Calculated properties

We ran RPBE on Cu substituting for Al at the coincidence interface of Al3Sc(111) with Ti(0001) (one solute atom per 0.87 nm², matched at 1:4 surface cells, rotated by 0°, Ti strained by -1.6% and -1.6%) (remark: not checked against measurements; an idealized interface, with no sites tried inside the Ti) and found that its min E_seg vs. substitutional solute in bulk Al₃Sc (E_seg < 0: segregation favored) is 0.25 eV. When Pb on graphene (one adsorbed atom) is calculated with r2SCAN+rVV10 (remark: this method missed its lab check on metal adatoms), the Ead, free-atom reference (negative for exothermic adsorption) is -0.469 eV. We ran HSE06-D3(BJ)//r2SCAN+rVV10 on the etch step (*NH)2(*O)SiF + HCl(g) → (*NH)2SiClF + *OH (HCl breaking the Si-O back bond) on a-Si₂N₂O with coverages of 1.7 nm⁻² for NH₂, 3.4 nm⁻² for OH and 3.4 nm⁻² for NH (1.18 nm² cell, at the silicon atom that initially has bonds of 1.59 Å to fluorine, 1.64 Å to oxygen and 1.69 and 1.71 Å to nitrogen and loses the 1.64 Å bond) (remark: its edge-sharing tetrahedra may be unusually reactive; one patch of a glass that a learned potential made; one site of one small amorphous model; the surface is metastable, as it has a lower form) and found that its calculated thin-slab energy gap with the products still on the surface, taking surface states into account is 5.25 eV. When Si replacing Al complexed with Mg replacing Al in AlN (charge 0, atom: Mg with 4 N at 2.01 to 2.07 Å, part of the defect) is calculated with PBEsol ΔSCF on r2SCAN geometries (remark: such values missed their lab check, which had only other elements; the frozen core may make Mg's shifts 10 to 20% too large), the Mg 2p core-level shift with respect to Mg_Al in the -1 charge state is 0.63 eV. We ran RPBE-D3(0) on r2SCAN+rVV10 geometries on one H₂S molecule on free-standing monolayer 1H-MoS₂ with a vacancy of one Mo and all its six S neighbours (dissociated, chemisorbed) (remark: one such state, which may not be the lowest) and found that its magnetic moment from the integrated net spin density is 2 μB, its magnitude of the strongest oppositely oriented atomic moment, PAW-sphere integration is 0.26 μB and its μ_max (PAW sphere) is 0.52 μB. When the reaction Al(C2H5)(Cp)* → Al(C2H5)* + (Cp)* on Al/Sc-terminated Al3Sc(111) is calculated with rev-vdW-DF2 (remark: this method puts whole depositions too far uphill), the surface reaction energy ΔE, each adsorbate in its own cell is -0.90 eV. When Fe replacing Si in zinc blende SiGe (F4̄3m) (ordered alloy, ground-state structure in each charge state) is calculated with HSE06 hybrid DFT (remark: not checked against measurements), the ε(1−/2−) − Ev is 0.88 eV, the shift per unit pressure of the (-1/-2) defect level measured from the valence band edge, ET − EV is 9 meV/GPa and the pressure dependence of the (-1/-2) level depth below EC, d(EC − ET)/dP is -26 meV/GPa. We ran r2SCAN+rVV10 on the reaction O-SiH(NMe2)2* + MeOH → O-SiH(NMe2)(OMe)* + HNMe2 (co-reactant's ligand exchange; following O-H* + SiH(NMe2)3 → O-SiH(NMe2)2* + HNMe2; the grafted Si is bonded to one O of the surface) on SiO₂(101) (α-cristobalite, 4.9 single silanols/nm²) (1.63 nm² surface cell) and found that its Δμ⊥ per cell after the step vs. the surface before it (positive outward, any gas product removed) is -0.04 e Å. When gaseous SiH3(NC4H8) (name: (pyrrolidino)silane) is calculated with binary-encounter-Bethe (BEB) theory on G0W0 levels//ωB97X-D3(BJ) (remark: this method missed its lab check), the maximum total electron-impact ionization cross section is 17.7 Å². When the recoil ejection of Nb from the surface of bare Nb(100) (kick along the outward normal to the Nb atom, which has 9 Nb-Nb bonds to the surface and is outermost, 0.87 nm² cell at 0 K) is calculated with PBEsol on r2SCAN geometries (remark: the same calculation in r2SCAN missed its lab check on differences between elements' cohesive energies), the frozen-geometry removal energy E_rem of neutral Nb is 8.36 eV. When the first transition state in the aqueous cleavage of the Si-O bond of Si(OSiH3)2(SiH3)-OSiH3 (a cluster model of silicon's native oxide) by H3PO4 (3 further explicit waters, etchant at 1 mol/L, associative path; at this point: Si-O forms) is calculated with ωB97M-V/SMD//B3LYP-D4, the Wiberg bond index (WBI) for the Si-O bond to the departing group is 0.60, the partial charge on the central Si from IAO population analysis is 1.46 e, the net atomic charge of the leaving O from IAO population analysis is -1.02 e and the Si-O Wiberg bond order (forming bond) is 0.27. When the aqueous cleavage of the Si-N bond of Si(OH)₃-N(SiH₃)₂ (a cluster model of silicon nitride) by H₂O₂ with its O-O bond intact (associative attack at 1 molar etchant, with 3 more water molecules included explicitly) is calculated with r2SCAN-D4/SMD//B3LYP-D4 (remark: this method missed its lab check; ωB97M-V's Si-N barriers are far below those from measured etch rates), the Gibbs free energy barrier at 25 °C (largest rise from the reactants or any preceding minimum) is 84.8 kJ/mol and the per-bond log10 TST rate (rate in s⁻¹) for 1 M etchant at T = 25 °C is -2.1.